r2SCAN run on V-Ru compound V5Ru (#65) finished: net magnetization = 0.05 μ_B/atom